TiTaGe$_{2}$ (#25), +3.6% biaxial strain in (001), no Poisson relaxation / PBEsol / density of states within about 0.2 eV of the Fermi level 0.492 states/eV per atom / mean Fermi velocity 5.789 10⁵ m/s / energy relative to the unstrained cell 43.33 meV/atom / mean in-plane stress, positive in tension 11.25 GPa
MnFe$_{2}$Ni$_{3}$ (#10), (001) in-plane biaxial strain of -2.25% / WC / density of states within about 0.2 eV of the Fermi level 1.025 states/eV per atom / spin polarisation near the Fermi level 29.08 % / largest spin moment on one atom 2.321 μB
Sn2TiSe3Te3 (P3m1) / PBE+D3(BJ) / density of states within about 0.2 eV of the Fermi level 0.423 states/eV per atom
K$_{2}$TaNbS$_{6}$ (#123) / PBE (remark: doubtful) / density of states within about 0.2 eV of the Fermi level 0.325 states/eV per atom